Calculated properties

crystal & method & O adsorption energy at 1/4 ML [eV] & O adsorption energy from 1/4 to 1/2 ML [eV] & O adsorption energy from 1/2 to 1 ML [eV] & change in work function at 1/4 ML [eV] \\
\hline
oxygen adsorbed on Re(0001) strained by +1.5% & BEEF-vdW (Quantum ESPRESSO) & -3.67 & -3.61 & -3.26 & 0.17 \\